Calculated properties

B20 PtAl, biaxial ε∥ = -0.8%, (111) plane | r²SCAN | density of states within about 0.2 eV of the Fermi level: 0.188 states/eV per atom | energy relative to the unstrained cell: 1.873 meV/atom | mean in-plane stress, positive in tension: -2.626 GPa
CoMoN2 (space group P6_3mc) | r²SCAN | density of states within about 0.2 eV of the Fermi level: 0.283 states/eV per atom | spin polarisation near the Fermi level: -47.64 % | largest spin moment on one atom: 2.214 μB
Zr4CuSnC2 (space group P-6m2) | r²SCAN+D3(BJ)+SOC | density of states within about 0.2 eV of the Fermi level: 0.626 states/eV per atom
MgHfZnGa (space group Pmmm), lattice parameters set to MgTiZnGa values | HISS | density of states within about 0.2 eV of the Fermi level: 0.228 states/eV per atom | mean Fermi velocity: 8.302 10⁵ m/s
MgAu3B (space group Pm-3m) | HSE06 | density of states within about 0.2 eV of the Fermi level: 0.226 states/eV per atom
HfPt2 (space group I4/mmm) | HSE06 | density of states within about 0.2 eV of the Fermi level: 0.408 states/eV per atom | mean Fermi velocity: 5.134 10⁵ m/s
Ta4Nb4MnFe (space group Cmmm), +2.4% uniaxial strain along [010] | MGGAC | density of states within about 0.2 eV of the Fermi level: 0.661 states/eV per atom
TiSTe (space group P-3m1), biaxial ε∥ = -3%, (0001) plane | r²SCAN | density of states within about 0.2 eV of the Fermi level: 0.435 states/eV per atom